First-principles data

## gas-phase reaction RuO4 + Si(OH)(NH2)3 → RuO3(OSi(NH2)3)(OH), second reactant: a molecular model of a silanol on nitride; surface modeled: silicon nitride
ωB97M-V//ωB97X-D3(BJ) results
remark: not checked against measurements
activation enthalpy at 298 K (from separated reactants, singlet path): 116.5 kJ/mol

## gas-phase ligand exchange SiH3N(CH3)2 + AlH(CH3)2 → SiH4 + Al(N(CH3)2)(CH3)2
PBE0-D3(BJ)//ωB97X-D3(BJ) results
remark: not checked against measurements; the saddle lies below the separated products
activation enthalpy at 298 K (from separated reactants, singlet path): -55.4 kJ/mol

## gas-phase abstraction Rh(acac)(cod) + H → Rh(CH3C(O)CHC(CH2)O)(cod) + H2, acac: acetylacetonate, cod: 1,5-cyclooctadiene
PBE0-D3(BJ)//ωB97X-D3(BJ) results
remark: the same calculation in ωB97M-V missed its lab check on activation energies
activation enthalpy at 298 K (from separated reactants, doublet path): 14.4 kJ/mol

## gas-phase reaction Mo(OEt)4 → MoH(OEt)3 + MeCHO
ωB97M-V results
remark: not checked against measurements
activation enthalpy at 298 K (one step): 122.1 kJ/mol
Gibbs energy of activation at 298 K and 1 bar (one step): 125 kJ/mol
Gibbs energy of activation at 500 K and 1 bar (one step): 125 kJ/mol
Gibbs energy of activation at 700 K and 1 bar (one step): 126 kJ/mol
activation entropy at 298 K and 1 bar (one step): -8 J/(mol K)

## RhCl3 + NH3 → RhH(NH2)Cl3 (gas phase, oxidative addition)
CCSD(T)//ωB97X-D3(BJ) results
remark: the same calculation in ωB97M-V missed its lab check on activation energies; a ground state's spin is unsure; a large T1 diagnostic; its basis overbinds saddles with such heavy atoms, so the barrier is probably too low
activation enthalpy at 298 K (from separated reactants, triplet path): 55.5 kJ/mol

## gas-phase reaction Hf(MeCp)(OiPr)3 → Hf(MeCp)H(OiPr)2 + Me2CO
ωB97M-V//PBE0-D3(BJ) results
remark: not checked against measurements; the saddle lies below the separated products
activation enthalpy at 298 K (one step): 187.0 kJ/mol
Gibbs energy of activation at 298 K and 1 bar (one step): 193 kJ/mol
Gibbs energy of activation at 500 K and 1 bar (one step): 195 kJ/mol
Gibbs energy of activation at 700 K and 1 bar (one step): 198 kJ/mol

## gas-phase protolysis Pt(CH3)2(cod) + HCl → Pt(CH3)(cod)Cl + CH4, cod: 1,5-cyclooctadiene
ωB97M-V//ωB97X-D3(BJ) results
remark: this method missed its lab check on activation energies
activation enthalpy at 298 K (from separated reactants, singlet path): 46.3 kJ/mol

## gas-phase reaction SiH4 + HF → SiH3F + H2
ωB97M-V//PBE0-D3(BJ) results
remark: not checked against measurements; the barrier from the reactants' complex may be much higher
activation enthalpy at 298 K (one step, from separated reactants): 128.3 kJ/mol
Gibbs energy of activation at 298 K and 1 bar (one step, from separated reactants): 161 kJ/mol
Gibbs energy of activation at 500 K and 1 bar (one step, from separated reactants): 185 kJ/mol
Gibbs energy of activation at 700 K and 1 bar (one step, from separated reactants): 208 kJ/mol

## the gas-phase abstraction Al(CH3)2Cl + OH → Al(CH2)(CH3)Cl + H2O
ωB97M-V//ωB97X-D3(BJ) results
remark: this method missed its lab check on activation energies; the saddle lies below the separated products
activation enthalpy at 298 K (from separated reactants, doublet path): -103.0 kJ/mol

## gas-phase ligand exchange between GaF$_3$ and Si$_2$H$_6$ to form GaHF$_2$ and SiH$_3$SiH$_2$F
CCSD(T)//ωB97X-D3(BJ) results
remark: not checked against measurements; its basis overbinds saddles with such heavy atoms, so the barrier is probably too low
activation enthalpy at 298 K (from separated reactants, singlet path): 9.1 kJ/mol

## the gas-phase reaction SnH3Cl → SnH2 + HCl
CCSD(T)//PBE0-D3(BJ) results
remark: not checked against measurements
activation enthalpy at 298 K (one step): 199.1 kJ/mol

## gas-phase reaction TeHF → Te + HF
CCSD(T)//PBE0-D3(BJ) results
remark: not checked against measurements; the products need a change of spin
activation enthalpy at 298 K (one step): 183.9 kJ/mol

## the gas-phase reaction SiH2Br2 → SiHBr + HBr
ωB97M-V results
remark: not checked against measurements
activation enthalpy at 298 K (one step): 270.9 kJ/mol
Gibbs energy of activation at 298 K and 1 bar (one step): 265 kJ/mol
Gibbs energy of activation at 500 K and 1 bar (one step): 262 kJ/mol
Gibbs energy of activation at 700 K and 1 bar (one step): 259 kJ/mol
activation entropy at 298 K and 1 bar (one step): 19 J/(mol K)

## gas-phase abstraction from HfF$_4$ by SiH$_3$ to form HfF$_3$ and SiH$_3$F
ωB97M-V//ωB97X-D3(BJ) results
remark: this method missed its lab check on activation energies; strong spin-orbit coupling is left out
activation enthalpy at 298 K (from separated reactants, doublet path): 38.4 kJ/mol

## gas-phase addition MoO2(acac)2 + NH3 → MoO(acac)2(NH2)(OH), acac: acetylacetonate
ωB97M-V//ωB97X-D3(BJ) results
remark: not checked against measurements
activation enthalpy at 298 K (from separated reactants, singlet path): 133.8 kJ/mol

## gas-phase reaction AlMe2(NiPr2) → AlMe2(NHiPr) + propene
r2SCAN-D4//PBE0-D3(BJ) results
remark: not checked against measurements
activation enthalpy at 298 K (one step): 265.4 kJ/mol

## gas-phase reaction La(NiPr2)3 → LaH(NiPr2)2 + iPrN=CMe2
ωB97M-V//PBE0-D3(BJ) results
remark: not checked against measurements; the saddle lies below the separated products
activation enthalpy at 298 K (one step): 86.7 kJ/mol
Gibbs energy of activation at 298 K and 1 bar (one step): 91 kJ/mol
Gibbs energy of activation at 500 K and 1 bar (one step): 91 kJ/mol
Gibbs energy of activation at 700 K and 1 bar (one step): 91 kJ/mol

## gas-phase reaction RuCp(allyl)(CO) + H2 → Ru(allyl)H(CO) + CpH
PBE0-D3(BJ) results
remark: not checked against measurements; the saddle lies below the separated products; oxidative addition wasn't searched
activation enthalpy at 298 K (one step, from separated reactants): 186.3 kJ/mol
activation entropy at 298 K and 1 bar (one step, from separated reactants): -106 J/(mol K)

## gas-phase reaction TaBr5 + H2 → TaHBr4 + HBr
CCSD(T)//PBE0-D3(BJ) results
remark: not checked against measurements
activation enthalpy at 298 K (one step, from separated reactants): 109.4 kJ/mol

## the gas-phase reaction Ir(iPr-amd)(cod) + NH3 → Ir(NH2)(cod) + HiPr-amd, cod: 1,5-cyclooctadiene, iPr-amd: N,N'-diisopropylacetamidinato
ωB97M(2)//PBE0-D3(BJ) results
remark: not checked against measurements; the saddle lies below the separated products; the barrier from the reactants' complex may be much higher
activation enthalpy at 298 K (one step, from separated reactants): 12.4 kJ/mol

## gas-phase reaction PCl3 + NH3 → PCl2(NH2) + HCl
r2SCAN-D4//PBE0-D3(BJ) results
remark: not checked against measurements; the barrier from the reactants' complex may be much higher
activation enthalpy at 298 K (one step, from separated reactants): 26.9 kJ/mol

## gas-phase reaction SiH3OH → SiH2O + H2
optB88-vdW//PBE0-D3(BJ) results
remark: the same calculation in ωB97M-V missed its lab check on main-group barriers
activation enthalpy at 298 K (one step): 243.8 kJ/mol

## gas-phase reaction Cu(NMe2) → CuH + MeN=CH2
ωB97M-V//PBE0-D3(BJ) results
remark: not checked against measurements
activation enthalpy at 298 K (one step): 135.0 kJ/mol
Gibbs energy of activation at 298 K and 1 bar (one step): 134 kJ/mol
Gibbs energy of activation at 500 K and 1 bar (one step): 134 kJ/mol
Gibbs energy of activation at 700 K and 1 bar (one step): 134 kJ/mol

## gas-phase reaction SiMe(OMe)3 + HF → SiF(OMe)3 + CH4
ωB97M-V//PBE0-D3(BJ) results
remark: not checked against measurements; the barrier from the reactants' complex may be much higher
activation enthalpy at 298 K (one step, from separated reactants): 131.4 kJ/mol
Gibbs energy of activation at 298 K and 1 bar (one step, from separated reactants): 179 kJ/mol
Gibbs energy of activation at 500 K and 1 bar (one step, from separated reactants): 212 kJ/mol
Gibbs energy of activation at 700 K and 1 bar (one step, from separated reactants): 243 kJ/mol